Computed values

r2SCAN on HSE06 geometries gives As_Zr in monoclinic zirconium(IV) oxide (charge 0, spin 1/2, about C1 symmetry, nucleus: O with 1 As at 2.15 Å and 3 Zr at 2.18 to 2.33 Å, 2.15 Å from the atom with the most spin) (remark: this charge is never the stable one) a quadrupole coupling eQVzz/h of ¹⁷O of -3.89 MHz and a net spin on the atom (in its Voronoi cell) of 0.171 electrons.

r2SCAN+rVV10 predicts that a Hf atom (in C7H12HfNO2; bonded to 2 O, N and 5 C, and to O of the surface) of the adsorbed product of the step O-Hf(C5H5)(NMe2)2* + H2O2 → O-Hf(C5H5)(NMe2)(OOH)* + HNMe2 (earlier: HfCp(NMe2)3 binds at O-H and loses NMe2 as HNMe2) on α-cristobalite SiO2 (101) with silanol number α_OH = 4.9 nm⁻² (single silanols) (surface coverage 0.61 nm⁻²) (remark: the product may have lower forms) has a height above the adsorbate-free surface's top heavy atom of 1.6 Å.

HISS predicts that interstitial H in alpha-Al2O3 [R-3c] (net spin 0 μB at charge +1 and 1 μB at charge 0) (remark: one charge is never the lowest (negative U); one vibration describes it poorly; from an extrapolated curve; such values missed their lab check) has a Huang Rhys factor (charge 0, from the geometry of charge +1) of 60.

r2SCAN+rVV10 gives the reaction [C6H6N]* + Ru(EtCp)2 → EtCp* + [C6H6N]Ru(EtCp) (Ru(EtCp)2 = bis(ethylcyclopentadienyl)ruthenium) at a full inhibitor layer of aniline (bound by aniline + OH* → C6H6N* + H2O; 4.2 per nm²), less one molecule per cell, on Cu2O(100) with 5.6 bridging OH per nm² (a model of copper's native oxide) (1.43 nm² cell) (remark: not checked against measurements; a surface atom is drawn up, over an unknown barrier; from a constrained structure, not a true saddle) a transition-state energy (relative to the separated reactants) of 3.99 eV and an activation barrier (from the adsorbed state) of 4.80 eV.

harmonic transition-state theory on RPBE//rev-vdW-DF2 gives HCOOH* → HCOO* + H* on EtCp-precovered Ru(0001) (1.3 EtCp/nm²) (periodic surface cell of 1.59 square nanometres) a log10 of the forward rate constant in s⁻¹ (200 °C) of 10.3, a log10 of the forward rate constant in s⁻¹ (300 °C) of 10.7, a log10 of the forward rate constant in s⁻¹ (400 °C) of 11.1 and a log10 of the backward rate constant in s⁻¹ (300 °C, per site at unit coverages) of 4.5.

PBEsol on rescaled r2SCAN geometries predicts that a freestanding 3.05-nm-thick (110)-oriented thin film of metallic silver [Fm-3m] (thickness of 21 atomic planes) (remark: not checked against measurements) has an excess energy over the bulk crystal (0 K) of 0.081 eV/atom and an excess energy per nominal surface area (0 K) of 1.18 J/m².

B2GP-PLYP-D3(BJ)//ωB97X-D3(BJ) gives the reaction TaCl4(OCH2CF3)(g) → TaCl4(g) + OCH2CF3(g) (remark: not checked against measurements) a bond dissociation energy at 0 K of 4.22 eV.

r2SCAN with semicore states gives the 36 Ga atoms in amorphous mixed oxide of indium, gallium and zinc in the atomic proportions 2:3:1 (no defects, quench #1) (remark: such values missed their lab check; a learned potential made the glass) a mean size of the quadrupole coupling C_Q of ⁷¹Ga (over all) of 17.5 MHz, a mean size of the quadrupole coupling C_Q of ⁷¹Ga (over the 27 bonded to 4 O) of 17.8 MHz and a mean size of the quadrupole coupling C_Q of ⁷¹Ga (over the 9 bonded to 5 O) of 16.6 MHz.

r2SCAN meta-GGA gives GaN (wurtzite), Lu content 33.3% of cation sites ((0001) film, +3% biaxial strain, one Ga32Lu16N48 SQS, single-domain) (remark: not checked against measurements) an elastic constant C11 of 232 GPa, an elastic constant C12 of 107 GPa, an elastic constant C13 of 106 GPa, an elastic constant C33 of 188 GPa and an elastic constant C44 of 85 GPa.

r2SCAN + harmonic transition-state theory predicts that interstitial He diffusion in titanium(III) nitride [Fm-3m] (in a 1 bar helium atmosphere, treated as a dilute solid solution with no compound phases) (remark: not checked against measurements) has a log10 of the permeability in atoms/(m s) (100 °C) of -63.8, a log10 of the permeability in atoms/(m s) (400 °C) of -28.1 and a log10 of the permeability in atoms/(m s) (800 °C) of -11.6.

r2SCAN meta-GGA predicts that Be on Si's site next to interstitial H in 4H-SiC [P63mc] (4H polytype, charge -1, nearly C3v symmetry, local vibrational mode: the highest of 4, mainly a stretch of C-H) has a share of the mode's kinetic energy (on the defect's H) of 0.94, a share of the mode's kinetic energy (on a C 1.07 Å from the defect's H) of 0.06 and an angle of the motion from the c axis (for the defect's H) of 1 degrees.

HSE06 hybrid DFT gives the Σ35 (513)[11-2] symmetric tilt grain boundary in rock-salt MgO (remark: not checked against measurements) a work of separation of 2.07 J/m².

rev-vdW-DF2//r2SCAN+rVV10 gives the reaction Hf(OtBu)4 → Hf(OtBu)3* + OtBu* (Hf(OtBu)4 = tetrakis(tert-butoxo)hafnium) at a full inhibitor layer of butanethiol (bound by BuSH → C4H9* + S* + ½ H2; 2.7 per nm²) on bare W(110) surface (1.48 nm² periodic slab model) (remark: not checked against measurements; the inhibitors move aside, over an unknown barrier) a transition-state energy (relative to the separated reactants) of 2.69 eV, an activation barrier (from the adsorbed state) of 3.49 eV, a shift of the transition-state energy by the inhibitor (inhibited less uninhibited surface, each at its best site) of 4.92 eV and a reaction energy (from the separated reactants to the adsorbed products) of 1.53 eV.

r2SCAN+rVV10 with HSE06 band edges gives Ti_i in zinc blende ZnTe (chemical potentials referenced to the elemental phases) (remark: a lower state may be missing; not checked against measurements) a formation energy with Fermi level in mid gap of 1.28 eV and a most stable charge with Fermi level in mid gap of 1 e.

PBEsol + Boltzmann transport predicts that Ni5Ga3 [Cmmm] (with the a axis shorter than b) (remark: the same calculation in r2SCAN missed its lab check) has a phonon-limited resistivity at 295 K (along a) of 11.6 μΩ cm, a phonon-limited resistivity at 295 K (along b) of 16.0 μΩ cm, a phonon-limited resistivity at 295 K (along c) of 12.9 μΩ cm and a phonon-limited resistivity at 295 K (averaged over directions) of 13.3 μΩ cm.

PBEsol on rescaled r2SCAN geometries (VASP) predicts that substitutional Ge on the P site at the (111) intrinsic stacking fault in indium monophosphide [F-43m] (defect charge of -1) (remark: not checked against measurements; uncertain by about 0.005 eV from the potential step across the fault) has a segregation energy (on the site nearest the fault plane, negative if bound, from the side of the polar fault on which the guest's energy is lower) of 0.029 eV and a segregation energy (on the lowest site near the fault, negative if bound, from the side of the polar fault on which the guest's energy is lower) of 0.009 eV.

r2SCAN on HSE06 geometries predicts that Ge on Si's site next to Zn on Si's site in diamond cubic Si [Fd-3m] (charge +1, spin 3/2, about C3v symmetry, nucleus: Si with 4 Si at 2.36 Å, 5.92 Å from the atom with the most spin, mean of 3 alike) (remark: the ground state is unsure; probably depends on the cell's size; sensitive to the k-mesh) has a net spin on the atom (in its Voronoi cell) of 0.033 electrons.

rev-vdW-DF2//PBE0-D3(BJ) gives the gas-phase reaction HBr → Br + H (remark: not checked against measurements) a reaction enthalpy at 298 K of 369.3 kJ/mol.

B2GP-PLYP-D3(BJ)//ωB97X-D3(BJ) predicts that the ionizing collision of an electron with a free CF3 molecule producing CF2 + F⁺ + 2e (remark: not checked against measurements) has a thermochemical threshold energy at 0 K of 21.04 eV.

DFT (PBEsol) predicts that pseudomorphic Mo on the bare Ti-face of TiN(111) (remark: the same calculation in r2SCAN+rVV10 missed its lab check on wetting; the slab's magnetism may be an artefact) has an energy per atom to add monolayer 1 from the unstrained bulk metal (negative if it wets) of 0.73 eV, an energy per atom to add monolayer 2 from the unstrained bulk metal of -0.06 eV, an energy per atom to add monolayer 3 from the unstrained bulk metal of 0.49 eV, a change in surface energy from the first monolayer, against the bulk metal of 1.52 J/m² and a binding energy per atom of the first monolayer against free atoms (positive if bound) of 6.39 eV.

r2SCAN+rVV10 predicts that the reaction Si-F + HCl → Si-Cl + HF of one molecule with one Si-F bond in fluorinated silica glass (SiOF) at 7 at.% F (simulated as Si36F8O68) (at one 1.58 Å bond picked for a low transition state, with the attacked Si bonded to F at 1.58, O at 1.61, O at 1.61 and O at 1.61 Å, and the leaving F to 1 Si, in the product) (remark: the glass is a bond-switching model) has a distance from the attacked Si to the molecule's Cl of 2.01 Å.

ωB97M-V/SMD//B3LYP-D4 gives the aqueous cleavage of the Si-O bond of Si(OH)3-OSiH3 (a cluster model of SiO2) by water (helped by acetic acid) (3 additional explicit H₂O, etchant at 1 mol L⁻¹, associative reaction path) (remark: this method missed its lab check) a Gibbs energy of the fourth transition state relative to the separated reactants (Si-O breaks, 25 °C) of 73.7 kJ/mol and a Gibbs energy of the product complex relative to the separated reactants (25 °C) of 26.4 kJ/mol.

transition-state theory on PBEsol with r2SCAN+rVV10's prefactor predicts that a single Ru adatom on a 1-ML pseudomorphic Ta overlayer on Mo(110) (remark: not checked against measurements; the added element's arrangement is assumed) has a rate per path of hopping in the easiest direction (25 °C) of 1.2 s⁻¹, a rate per path of hopping in the easiest direction (100 °C) of 350 s⁻¹, a rate per path of hopping in the easiest direction (250 °C) of 220000 s⁻¹ and a rate per path of hopping in the easiest direction (400 °C) of 7.7e+06 s⁻¹.

r2SCAN ΔSCF on r2SCAN+rVV10 geometries gives an In atom (in C2H6In; bonded to 2 C, and to 2 O of the surface) of the adsorbed product of the step O-H* + InMe3 → O-InMe2* + CH4 on hydroxylated wurtzite ZnO(0001) surface with 5.6 OH per nm² in bridge sites (surface coverage 0.92 nm⁻²) (remark: not checked against measurements; the slab has an unscreened polarization field; the product may have lower forms) a core-level In 3d5/2 binding-energy shift (relative to In bonded to 3 C in gaseous InMe3) of -3.15 eV, an initial-state part of the In 3d5/2 shift (relative to In bonded to 3 C in gaseous InMe3) of -1.94 eV and a final-state (screening) part of the In 3d5/2 shift (relative to In bonded to 3 C in gaseous InMe3) of -1.21 eV.

LAK on r2SCAN geometries predicts that the nearest metal to an H on metal at interstitial H (charge -1) in low-density amorphous InGaZnO4 (5.53 g/cm³) (remark: such values missed their lab check; a learned potential made the glass; some sites include a lasting rearrangement of the glass; most sites probably have a lower form) has a size of the quadrupole coupling C_Q of ⁶⁷Zn (mean over 15 sites where that is Zn) of 21.5 MHz, a size of the quadrupole coupling C_Q of ⁶⁷Zn (lowest of 15 sites where that is Zn) of 10.8 MHz, a size of the quadrupole coupling C_Q of ⁶⁷Zn (highest of 15 sites where that is Zn) of 38.6 MHz, a scatter (1σ) of the size of the quadrupole coupling C_Q of ⁶⁷Zn (over 15 sites where that is Zn) of 8.8 MHz, a size of the quadrupole coupling C_Q of ⁶⁷Zn (mean over the 8 sites where it's bonded to 3 O and 1 H) of 23.0 MHz and a size of the quadrupole coupling C_Q of ⁶⁷Zn (mean over the 6 sites where it's bonded to 4 O and 1 H) of 20.5 MHz.

ωB97M-V//ωB97X-D3(BJ) predicts that gaseous CoI2 (name: cobalt diiodide) has a Co 3d share of the orbital emptied by vertical ionization of 84 %, a Co 4s share of the orbital emptied by vertical ionization of 13 % and a root-mean-square radius of the orbital emptied by vertical ionization of 0.9 Å.

CCSD(T)//ωB97X-D3(BJ) gives dissociative electron attachment to gas-phase NFBr yielding Br⁻ and NF (remark: not checked against measurements) a thermochemical threshold energy at 0 K of -1.85 eV.

HSE06+rVV10 on r2SCAN+rVV10 geometries gives one Fe atom on free-standing monolayer 1H-MoS2 with three empty S columns about one ring (remark: not checked against measurements; assumes that the spin changes freely; leaving the opening costs more) a barrier to pass through the sheet from where it lands of 1.90 eV.

RPBE on r2SCAN+rVV10 geometries gives tetragonal (P4mm) PbTiO3(001) sandwiched between short-circuited Cr(001) electrodes (17 cation layers, TiO2-terminated, bcc Cr strained to match the film, abrupt interfaces, single domain) (remark: not checked against measurements; carriers spilled into the film in r2SCAN+rVV10, so barriers and fields reflect a pinned band edge, not the interface) an out-of-plane electric field in the film (negative if it opposes the polarization) of -1.4 MV/cm.

HSE06 hybrid DFT predicts that Ir_i in beta-trisilicon tetranitride [P63/m] (minimum-energy configuration at every charge state) (remark: the supercell may bias an open shell's anisotropy; not checked against measurements) has a change in formation energy at a hydrostatic volume change of -1.5% (charge 0) of 105 meV, a change in formation energy at a hydrostatic volume change of +1.5% (charge 0) of -106 meV, a change in formation energy at -2% biaxial strain in the (001) plane (charge 0) of 141 meV, a change in formation energy at +2% biaxial strain in the (001) plane (charge 0) of -137 meV, a change in formation energy at -1% strain under uniaxial stress along [100] in the most favourable orientation (charge 0) of 3 meV and a change in formation energy at +1% strain under uniaxial stress along [100] in the most favourable orientation (charge 0) of -29 meV.

rev-vdW-DF2 predicts that the reaction Al(CH3)3* → Al(CH3)2* + CH3* on Rh(111) precovered with 7.0 CH3 per nm² (1.01 nm² cell) (remark: this method missed its lab check on clean surfaces' barriers; the saddle has no imaginary mode on a rigid slab; the saddle is mainly another motion than the bond's breaking) has an activation barrier from the adsorbed reactant of 0.64 eV and an energy of the transition state relative to the gas-phase reactant of 0.16 eV.

LAK + Boltzmann transport with a constant relaxation time gives B1 lanthanum monobismuthide (r²SCAN geometry) (remark: the same calculation in r2SCAN missed its lab check on Hall coefficients for a constant mean free path; without dispersion, so weakly bound layers or chains may lie too far apart; its Fermi surface is small, so slight doping could change this greatly; the mean Hall coefficient's sign depends on the scattering that is assumed) an ordinary weak-field Hall coefficient at 295 K (negative if electron-like) of -52.3 ×10⁻¹⁰ m³/C.